crystal  space group  system  functional  remark  result
Al₃Ag₄  Fmmm  -  PBEsol  -  volume 16.1 Å³ per atom
ZnCd₂Se₃(112̄0) slab  P3m1  film thickness 4.2 Å  r2SCAN+rVV10  -  electron affinity 3.62 eV
CoLaAs₂  P4/nmm  neutral La monovacancy (V_La), vs. pure elements, 32 atoms/cell  MACE-MPA-0 (machine-learned potential)  -  defect formation energy 3.94 eV
AgTiZr  -  (101)-oriented slab, thickness ~10 Å, Au replacing the outermost Ag atoms  PBEsol  -  density of states within about 0.2 eV of the Fermi level 1.222 states/eV per atom; spin polarisation near the Fermi level 4.31 %; largest spin moment on one atom 0.603 μB
BiAuO₂  P2₁/m  -  r²SCAN  -  lattice constant a 6.435 Å; lattice constant b 3.613 Å; lattice constant c 6.713 Å; density 10.38 g/cm³; mean distance to the nearest neighbour 2.063 Å; β of the conventional cell 116.1 °
Cr3Si-type triniobium aluminide  -  -  r2SCAN+rVV10  -  density of states within about 0.4 eV of the Fermi level 1.181 states/eV per atom
NiRh₂Ti  P4/mmm  Pd at the Ni position (Pd_Ni), substitution level 1/8  PBEsol  -  density of states within about 0.4 eV of the Fermi level 0.874 states/eV per atom
zinc-blende InAs  F-43m  Re substituting for In, 1 in 16  HSE06  doubtful: it includes the strain energy of another functional's geometry  substitution energy 3.12 eV
PbCoIrO₆  P312  neutral O self-interstitial (Oᵢ), supercell of 27 atoms  r2SCAN+rVV10  doubtful: the cells may be in different spin or electronic states, so their differences needn't come from the stated change  net spin moment of the cell 6.198 μB
Ge₃S₂Se  P2₁/m  Cl at the S position (Cl_S) (site 2 of 2), substitution level 1/8  MACE-MPA-0 (machine-learned potential)  doubtful: it includes the strain energy of another functional's geometry  substitution energy -0.24 eV
InSc₂N₃  Pmmn  -  HSE06  -  lattice constant a 3.220 Å; lattice constant b 4.543 Å; lattice constant c 9.601 Å; density 5.835 g/cm³; mean distance to the nearest neighbour 2.241 Å; shortest distance between two atoms 2.211 Å
Al₂Mg₂S₃Te₂  P3̄m1  nanosheet, layer count 1  rVV10  -  ionization potential 5.40 eV
Bi₄MgO₈  P1̄  F at the O position (F_O) (next to 3 Bi), substitution level 1/16  PBEsol+D3(BJ)  doubtful: it includes the strain energy of another functional's geometry  substitution energy -1.50 eV
AgSrSbSe₃  P2₁/m  -  WC  doubtful: it includes the strain energy of another functional's geometry  energy of formation -0.79 eV per atom
Mn9SiGe2  P-3m1  -  HSE06  doubtful: the cell isn't fully relaxed  energy of formation 0.03 eV per atom
Ti₂SbTe₂  R3̄m  neutral Te monovacancy (V_Te), supercell of 35 atoms  r2SCAN+D3(BJ)  -  density of states within about 0.4 eV of the Fermi level 0.807 states/eV per atom